Crystal; Space group; Functional; Result
Cu3Ag; Pmmm; r²SCAN; formation energy 0.09 eV per atom
TiTaW2; F-43m; r²SCAN; "imaginary part of the interband dielectric function at 3 eV 18; imaginary part of the interband dielectric function at 5 eV 20"
BaBiAs; P2_1/m; r2SCAN+rVV10; formation energy -0.91 eV per atom
Y2CuScTe5; Cmc2_1; r2SCAN+rVV10; atomic volume 26.9 A^3/atom
Ba2Cu2NpS5; C2/m; r²SCAN; "mh* along b 0.61 m₀; hole eff. mass (2° from a) 2.0 m₀; hole mass 2° off the ab-plane normal 5.8 m₀"
CuMgMn3O8; C2/m; r2SCAN+U; computed min. direct gap 1.01 eV
La2MgPt3Ge4; P-4m2; r²SCAN; atomic volume 19.9 A^3/atom
Bi2NiRuO8; Cmmm; r2SCAN+U; formation energy -1.10 eV per atom
C5H14AsF3O2P2; P-1; r2SCAN+rVV10; "rate of change of the band gap with pressure -25.8 meV/GPa; computed band-gap deformation potential dE_g/d ln V 0.39 eV; computed change in the smallest direct energy gap per unit volumetric strain 0.54 eV; K 15.2 GPa"
Au5GeSb4; I4/mmm; r²SCAN; "unscreened intraband plasma energy 8.98 eV; lowest of the three principal unscreened plasma energies 8.36 eV; first (lowest) plasmon energy 9.77 eV; plasmonic quality factor −ε1/ε2 at 633 nm 1.2; opaque-surface solar absorptance α_sol 16 %; daylight transmittance of a 10 nm film 16 %"
Ho11In6Ge4; I4/mmm; r²SCAN; "first-neighbor distance r(Ho–Ge) 2.80 Å; shortest In–In bond length 2.93 Å; first-neighbor distance r(Ho–In) 3.05 Å"
Ca3MoN4; Pnma; r²SCAN; formation energy -1.14 eV per atom